InNbF6 (space group R-3)
functional: r²SCAN+U
density: 3.53 g cm⁻³
energy above the convex hull of competing phases: -33 meV atom⁻¹

Na$_{2}$ZrF$_{6}$ (disodium hexafluorozirconate) (space group P$\bar{3}$1m)
functional: DD-r²SCANH with spin-orbit coupling
calculated band-gap energy: 13.58 eV

CsNi$_{3}$Se$_{2}$S$_{2}$ (space group P$\bar{3}$m1)
functional: GGA-PBE
formation energy from the elements: -0.55 eV per atom

Sr$_{2}$BN$_{2}$(N$_{3}$) (space group P$\bar{6}$m2)
functional: HSE
calculated band-gap energy: 3.26 eV

NaBeH$_{3}$ (space group P2$_{1}$)
functional: r²SCAN
cell volume per atom: 10.4 A^3/atom

HgAl$_{2}$CrF$_{8}$ (space group Cmmm)
functional: HSE
maximum magnetic moment on an individual atom: 2.97 μ_B
μ_0M_s: 0.00 T
E(lowest non-FM order) − E(FM): -116 meV per magnetic atom

NiRuTaTe2 (space group P21)
functional: r²SCAN+rVV10
formation energy from the elements: -0.36 eV per atom

germanium(IV) sulfide-II
functional: r²SCAN
optical dielectric constant calculated with r2SCAN: 5.52